rev-vdW-DF2 gives trigonal SnTaMoS6 [#156] (under 3 GPa pressure) a calculated bandgap of 0.00 eV.
r²SCAN predicts that orthorhombic K4AuH3 [#69] (remark: doubtful: it includes the strain energy of another functional's geometry) has a formation enthalpy of -0.23 eV atom⁻¹.
GFN1-xTB (tight binding) predicts that karrooite (MgTi2O5) [Cmcm] (+0.8% biaxial strain in the (010) plane) has a directionally averaged hole effective mass (harmonic mean) of 0.779 m_0, a strain-induced change in total energy of 0.892 meV/atom and an average in-plane stress (tensile positive) of 1.779 GPa.
ωB97X predicts that trigonal RbCdSbCl6 [#149] (biaxially strained by +2.4% in the (0001) plane) has a calculated lowest direct band-gap energy E_dir of 8.729 eV.
MACE-MPA-0 (machine-learned potential) gives rhombohedral CaLa2GeO6 [#148] a V/N of 13.5 A^3/atom.
mTASK predicts that orthorhombic Ir3Co5 [#25] has a mean density of states in a window of roughly ±0.2 eV centred on EF of 0.782 states/eV per atom, a spin polarization near the Fermi level of -31.70 % and a largest on-site spin moment of 2.140 μB.
LDA+U gives trigonal SrMn2F6 [#162] a largest on-site spin moment of 4.648 μB.
rev-vdW-DF2 gives WMo2Te6 [P-6m2] a formation enthalpy of -0.18 eV atom⁻¹.
WC predicts that AlB2-type niobium diboride (under biaxial strain of +3.6% in the (10-10) plane, other dimensions fixed) has a mean density of states in a window of roughly ±0.2 eV centred on EF of 0.398 states/eV per atom and a mean Fermi velocity ⟨vF⟩ of 7.335 10⁵ m/s.
PET-OMat-S (machine-learned potential) predicts that trigonal LiCu4S4 [#164] has a V/N of 16.1 A^3/atom.
MACE-MPA-0 (machine-learned potential) gives rhombohedral MgHg5Se6 [#146] a bulk elastic modulus of 39 GPa.
WC predicts that cubic Cs2PdH6 [#225] has a bulk elastic modulus of 13 GPa.